First-principles data

| Compound | Symmetry | Case | Functional | Remark | Surface energy σ [J/m²] |
|---|---|---|---|---|---|
| tetragonal AgCuSnTe4Zn | I-4 | (1 2 1) surface | r2SCAN+rVV10 | - | 0.50 |
| rhombohedral Ga2O4Zn | R-3 | (14-50) surface | r2SCAN | - | 1.27 |
| A15 GeNb3 | Pm-3n | (1 1 0) surface | r2SCAN | - | 2.05 |
| AgSbTeO6 | P-31c | (0001) surface | r2SCAN | may be polar | 0.66 |
| SrCuGa | P213 | (221) surface | r2SCAN+rVV10 | - | 1.07 |
| hexagonal BiCuSr | P63/mmc | (11-24) surface | r2SCAN+rVV10 | - | 0.79 |
| triclinic CaCd8Mg15Se16Te8 | P1 | (0 1 0) surface | r2SCAN | - | 0.34 |
| double perovskite InO6Sr2Ta | - | (1 1 -1) surface | r2SCAN | - | 1.28 |